Simulation summary

K2CaSnO4 in P2/c
functional: HSE06 hybrid DFT
average volume per atom: 14.9 A^3/atom

Nb4Fe5Si3 in R-3m, rhombohedral
functional: r2SCAN meta-GGA
magnetic moment per atom: 0.00 μ_B/atom

CsNbTeO6 in P312
functional: r2SCAN meta-GGA
magnetic moment per atom: 0.00 μ_B/atom

Cu2SiSeS2 in Cmc21, orthorhombic, interstitial hydrogen (H_i)
functional: the study of a defect (r²SCAN, against HSE06's band edges)
E_form (mid-gap Fermi level, growth conditions favoring the defect): 1.48 eV